First-principles data

formula & symmetry & case & method & result \\
\hline
CuAlSiSe4 & I-4 & - & DFT-r2SCAN & formation energy -0.6 eV/atom \\
D019 Mn$_{3}$Ga & P6$_{3}$/mmc & - & DFT-r2SCAN & formation energy -0.2 eV/atom \\
Bi$_{2}$(SeO$_{3}$)$_{2}$(SeO$_{4}$) & C2/c & - & DFT-HSE06 & calculated least direct gap 5.10 eV \\
intermetallic MnFe$_{2}$Co$_{3}$ & P4/mmm & j: 0.6, double counting: fixed, bands: r2scan, kelvin: 600 & r2SCAN+DMFT at 600 K with J = 0.6 eV and a fixed double counting & resistivity's change with a tenth of the assumed scattering rate 12 %; paramagnet's power factor at 600 K by DMFT 0.7 μW/(cm K²); paramagnet's electronic thermal conductivity at 600 K by DMFT 22.8 W/(m K) \\
magnesium zinc sulfide Mg$_{2}$ZnS$_{3}$ & Cc & temperature: 300, mass of: S, mass: 79.0 & Boltzmann equation in r2SCAN, with S's mass set to 79 & share of the heat-carrying phonons' scattering that is by four-phonon collisions at 300 K by the Boltzmann equation in r2SCAN, with one element's mass changed 12.0 %; free path beyond which half of the heat is carried at 300 K by the Boltzmann equation in r2SCAN, with one element's mass changed 116.6 nm; lattice thermal conductivity along a at 300 K by the Boltzmann equation in r2SCAN, with one element's mass changed 17.66 W/(m K); lattice thermal conductivity along b at 300 K by the Boltzmann equation in r2SCAN, with one element's mass changed 15.96 W/(m K); lattice thermal conductivity along c at 300 K by the Boltzmann equation in r2SCAN, with one element's mass changed 17.53 W/(m K) \\
lithium magnesium hafnium sulfide Li$_{2}$MgHfS$_{4}$ & I-4m2 & - & strained cells' stresses (r2SCAN+rVV10) & longitudinal modulus, as AMSET was given it 136 GPa \\
Mg3Ag & P63/mmc & (20-21) surface & DFT-r2SCAN & work function 3.9 eV \\
TmRuPO & P4/nmm & - & DFT-HSE06 & formation energy -2.2 eV/atom \\